formula  symmetry  system  functional  remark  result  lab value
HfTiSi4C6  Cm, No. 8  -  MACE-MPA-0 (machine-learned potential)  -  bulk modulus 160 GPa  -
C6H2B2F2Se4  P-1, No. 2  -  r2SCAN+D3(BJ)  -  density 2.930 g/cm³; mean distance to the nearest neighbour 1.423 Å; lattice constant a 4.098 Å; lattice constant b 6.472 Å; lattice constant c 9.878 Å; mean distance from the F site to its first shell of neighbours 1.321 Å  -
Ge6SSe3Te2  P3m1, No. 156  -  GLLB-SC  -  mean electron effective mass 0.31 electron masses  -
MgZnHfO4  Imma, No. 74  -  MACE-MPA-0 (machine-learned potential)  -  volume 12 Å³ per atom  -
HfTaV2O6  R3  -  PBEsol  not the ground state; doubtful: it relaxed to a cell whose proportions differ from the given one's by over 8%  formation energy -2.6 eV per atom  -
Cd3Hg2S5  Imm2, No. 44  -  Stillinger-Weber (force field)  -  bulk modulus 64 GPa  -
Ga2Te3  I41md  on the lattice of Al2Te3  HSE06  -  theoretical band gap 1.6 eV  unstrained Ga2Te3 (sphalerite type, F-43m): band gap 1.1 eV
FeCo4Ni2  R3m, No. 160  -1.5% biaxial strain in the (0001) plane, other dimensions held  PBEsol  -  net magnetic moment 1.4 μB per atom  -
PbMgF4  Cmcm, No. 63  -  HSE06  -  theoretical smallest direct gap 6.633 eV  -
LiHg2TlTe4  I-42m, No. 121  -  SevenNet-0+D3(BJ) (machine-learned potential)  -  volume 34 Å³ per atom  -
PbN3I  P21/m, No. 11  -  PET-OMAD-S (machine-learned potential)  -  bulk modulus 30 GPa  -
C9H9ClO3  P21, No. 4  at 0.5 GPa  rVV10  -  hole mass (harmonic mean over directions) 2.380 m_e  -
VAu3  Pm-3m, No. 221  -  PET-OMat-S (machine-learned potential)  -  formation energy 0.1 eV per atom  -
C13H12N2O2  P-1, No. 2  -  LDA  doubtful  hole mass (harmonic mean over directions) 5.186 m_e  -
In4BaAs2  R-3m, No. 166  -  r²SCAN  -  density 6.336 g/cm³; mean distance to the nearest neighbour 2.935 Å; lattice constant a 5.260 Å; lattice constant c 24.49 Å; mean distance from the In site to its first shell of neighbours 3.198 Å  -
bismuth orthoniobate  Cmc21, No. 36  +0.75% biaxial strain in the (001) plane  HSE06  -  lattice constant a 3.922 Å; lattice constant b 15.26 Å; lattice constant c 5.627 Å; density 7.214 g/cm³; mean distance to the nearest neighbour 2.003 Å; shortest distance from O to its first shell of neighbours 1.835 Å  unstrained BiNbO4 (phase not stated): density 7.297 g/cm³ (from XRD lattice parameters)